Calculated properties

Formula	Symmetry	System	Method	Remark	Result
conversion of surface-bound cyclo[CCHCH(O)CHCHCH] to cyclo[CCCH(O)CHCHCH] by O adatoms, with OH* as co-product, on Ir(211)	-	-	r2SCAN+rVV10//rev-vdW-DF2	not checked against measurements	reaction energy (each species adsorbed separately) -0.25 eV
beta-Ga2O3	C2/m	Zn on Ga's site, tetrahedral Ga site, charge -1, no free-carrier scattering, 1e20 defects/cm³, averaged over directions	r2SCAN + T-matrix and Boltzmann transport	this method missed its lab check on dopants that give free carriers; the defect's scattering is probably a little low	lattice thermal conductivity at 200 K 29.2 W/(m K); lattice thermal conductivity at 400 K 12.9 W/(m K); lattice thermal conductivity at 600 K 8.38 W/(m K)
first intermediate in the aqueous oxidation of the Si-Si bond of Si(OH)3-SiH3 (a cluster model of silicon) by H2O2	-	3 further explicit waters, etchant at 1 mol/L, multistep oxidation; at this point: adduct	B3LYP-D4/C-PCM	-	Si-Si distance (bond to the leaving group) 2.376 Å
bare Mo(110) surface	-	S atom (in C2H5S; bonded to C, and to 3 Mo of the surface) of the adsorbed product of the step EtSH → SEt* + H* (EtSH dissociates at a bond to H), coverage 0.89 per nm²	RPBE ΔSCF on r2SCAN+rVV10 geometries	its lab check passed, but had no case like this; the product may have lower forms	core-level S 2p3/2 binding energy (from the Fermi level, calibrated to one measured line) 162.79 eV
Si2Cl6 on hydroxylated α-quartz SiO2(0001) with 9.7 geminal (Q2) silanols per nm²	-	coverage 0.70 per nm², intact	ωB97M-V//r2SCAN+rVV10	the same calculation in r2SCAN+rVV10 missed its lab check	adsorption energy (negative if bound) -0.59 eV
reaction Ta(NH3)Cp(CO)2* → TaCp(CO)2* + NH3* on N-terminated ε-TaN(10-11)	-	-	harmonic transition-state theory on rev-vdW-DF2	this method missed its lab check on barriers; the barrier may be far too high, as the path may not begin at the reactant's lowest pose; only an estimate, as no saddle converged	log10 of the backward rate constant in s⁻¹ (300 °C, per site at unit coverages) 3.3
B2 Mo2 Os1	Pnnm	r2SCAN structure, axes c < a < b	r2SCAN + spin-orbit coupling	-	product ρλ of resistivity and mean free path (constant mean free path, along a) 21.5 ×10⁻¹⁶ Ω m²; product ρλ of resistivity and mean free path (constant mean free path, along b) 15.8 ×10⁻¹⁶ Ω m²; product ρλ of resistivity and mean free path (constant mean free path, along c) 9.89 ×10⁻¹⁶ Ω m²; product ρλ of resistivity and mean free path (constant mean free path, from the conductivity's mean over directions) 14.2 ×10⁻¹⁶ Ω m²
H-terminated Si(100)-(2×1), one H per surface dimer atom	-	reaction Si-H* + SiH3Cl → Si-Cl* + SiH4, 1.18 nm² cell, gas at 10 Pa	transition-state theory on rev-vdW-DF2//r2SCAN+rVV10	this method missed its lab check on sticking probabilities	Arrhenius activation energy of the reaction from the adsorbed state (250 °C) 1.58 eV; log10 of the rate constant of the reaction from the adsorbed state in s⁻¹ (250 °C) -2.4; log10 of the reverse rate constant in s⁻¹ (250 °C) -3.5; log10 of the reaction probability per collision (250 °C) -16.3